With SevenNet-l3i5+D3(BJ) (machine-learned potential), we obtain for Hf1 O6 Sn1 Zn2 in R3 a min. optical phonon freq. at Γ (imag. as negative) of 79.66 cm⁻¹. With SevenNet-l3i5 (machine-learned potential), we obtain for a two-dimensional (2D) nanosheet of ordered W<sub>0.5</sub>Mo<sub>0.5</sub>Te<sub>2</sub> a min. optical phonon freq. at Γ (imag. as negative) of 53.43 cm⁻¹. With PET-OMat-S+D3(BJ) (machine-learned potential), we obtain for Ga1 Sb3 Se1 Te5 in Pm a min. optical phonon freq. at Γ (imag. as negative) of 33.31 cm⁻¹. Calculations on Sb2Se2Te in R-3m (+3% biaxial strain in the (0001) plane, other dimensions held) with PBE+D3(BJ) yield a min. optical phonon freq. at Γ (imag. as negative) of 49.15 cm⁻¹. Calculations on Cd1 O6 Sn1 Ti2 in R3 with SevenNet-0 (machine-learned potential) yield a min. optical phonon freq. at Γ (imag. as negative) of 82.89 cm⁻¹. Calculations on 3C-SiC in F-43m (+1.5% (001) biaxial strain, out-of-plane dimension fixed) with PBEsol+D3 yield a min. optical phonon freq. at Γ (imag. as negative) of 785.5 cm⁻¹. With PET-OMat-S (machine-learned potential), we obtain for F5 Mo2 in C2/c (remark: not the ground state; doubtful: it relaxed to a cell whose proportions differ from the given one's by over 8%) a min. optical phonon freq. at Γ (imag. as negative) of 24.78 cm⁻¹. With DFT-r2SCAN, we obtain for B1 Ga1 N2 in P-4m2 a min. optical phonon freq. at Γ (imag. as negative) of 341.4 cm⁻¹.